{"formula": "a-InGaZnO4 (low density, 5.53 g/cc)", "case": "Zn atom (bonded to 4 O; 2.43 Å from the defect) at interstitial H (charge +1; as a hydroxyl; nearest metals Zn at 2.4 Å, Ga at 2.5 Å, Ga at 2.5 Å, In at 2.6 Å and In at 3.0 Å)", "xc": "r2SCAN meta-GGA", "remark": "such values missed their lab check; a learned potential made the glass", "⁶⁷Zn quadrupole coupling constant (C_Q) [MHz]": -26.1, "η_Q": 0.19}